Computed values

With r2SCAN meta-GGA, we obtain for Y5Co2Rh in I4/mcm an atomic volume of 23.0 Å3/atom.